Computed values

Ti2RhN (R-3m), (11-20) surface, 4.4 Å film; HSE06; work function 3.58 eV
(001) Cu$_{4}$Ni$_{3}$ surface (C2/m, no. 12), 5.2 Å thick film; PBEsol; work function 4.59 eV